Simulation summary

Ba₃AgCdS₃F₃(201) slab (C222, orthorhombic) | r2SCAN | surface energy: 0.55 J/m2
Sn₇Ge₁₅IrO₄₄(AsO₄) (P1, triclinic), spin-restricted | r²SCANh | density: 5.22 g/cm³
LaAsO4 (I41/a) | r2SCAN | formation energy: -2.60 eV/atom; vs experiment: LaAsO4 (P21/c): formation enthalpy -1556.9 kJ/mol (298 K)
V₂Mn₃As₃ (vanadium manganese arsenide) (P6₃/mcm, hexagonal) | r²SCAN+rVV10 | volume: 14.9 Å³/atom
Mn₂FeN₃ (manganese iron nitride) (C2/c, monoclinic), (001) surface plane | r2SCAN | work function: 4.30 eV
KAlGe2P4 (I-4m2) | r2SCAN | net magnetic moment: 0.00 μB/atom
intermetallic NiIr (Pnma, orthorhombic) | r2SCAN | shear modulus: 99 GPa | Young's modulus: 265 GPa
CaThB₄C₄(001) slab (P4/mnc, tetragonal) | r2SCAN (remark: on (001), next to Ca and Th) | energy of CH4's fragments side by side in r2SCAN: -2.07 eV
ScCu₂Si₂ (scandium copper silicide) (I4/mmm, tetragonal) | LDA | computed band gap: 0.00 eV
Ca₃B₂N₄(211) slab (Pm-3m, cubic) | r²SCAN+rVV10 | surface energy: 1.94 J/m2
Ti₃Os₅Ge₂ (titanium osmium germanide) (P4/mbm, tetragonal), (401) surface plane | r2SCAN (remark: perhaps lowered by a distortion) | surface energy: 1.71 J/m2
Ba₂Bi₂O₅ (barium bismuth oxide) (P3₁21, trigonal) | r²SCAN+U | computed least direct gap: 1.24 eV